Q: What does HSE06-D3(BJ)//r2SCAN+rVV10 give for the reaction Si-H* + SiMe3(NHSiMe3) → Si-NHSiMe3* + SiHMe3 (ligand's swap with surface hydrogen) on Si(100)-2×1 fully terminated by H–Si–Si–H dimers (simulation cell of area 1.18 nm²) (remark: its k-points omit Γ, so the gap may be too wide)?
A: The calculated electronic gap of the thin slab model with its surface states prior to the reaction step is 2.12 eV, the highest occupied orbital energy E$_{HOMO}$ of the unreacted slab (vacuum level at zero) is -5.50 eV, the E$_{LUMO}$ of the slab vs. vacuum (before the step) is -3.38 eV, the calculated transition-state bandgap of the thin slab with surface states included is 2.00 eV, the calculated thin-slab band gap including surface states after the reaction and removal of any gaseous product is 2.08 eV and the highest occupied level of the slab relative to the vacuum level after the reaction and removal of any gaseous product is -5.10 eV.

Task: estimate the LAK on r2SCAN geometries result for an O atom (neighbours Zn at 1.87 Å (which has 4 O), Ga at 1.93 Å (5 O), In at 2.11 Å (5 O); 2.56 Å from the defect) at interstitial H (charge -1; as H on metal; nearest metals In at 1.8 Å, In at 2.1 Å, In at 2.8 Å, Ga at 3.1 Å and In at 3.2 Å) in amorphous phase of In-Ga-Zn-O with 2:1:1 cation stoichiometry (remark: such values missed their lab check; a learned potential made the glass; usually not the lowest form at this charge).
Answer: ¹⁷O C_Q 4.65 MHz and quadrupolar asymmetry 0.58

Q: What does rev-vdW-DF2//r2SCAN+rVV10 give for initially unpassivated ruthenium (10$\bar{1}$0) surface with chlorine adsorbed to an areal density of 2.2 atoms/nm² (cell area 0.92 nm²) (remark: its electronic state is in doubt; r2SCAN+rVV10 missed its lab check on level shifts; r2SCAN+rVV10's magnetism here may be an artefact)?
A: The electron work function is 5.31 eV and the work-function difference, modified minus unmodified surface is 0.30 eV.

Task: estimate the r2SCAN result for InSb:Si (F-43m, N_Si = 2.3×10²⁰ cm⁻³, 1.56% of Sb sites) (periodically arranged neutral impurities, cell dimensions from r2SCAN+rVV10 for the undoped crystal, no spin-orbit interaction) (remark: not checked against measurements).
Answer: hole Fermi energy E$_v$ − E$_F$ of the undoped host at equal hole density in the rigid-band approximation 0.128 eV and electronic density of states at E$_F$ from the undoped band structure, held rigid with the same number of valence band holes 2.7e+21 per eV per cm³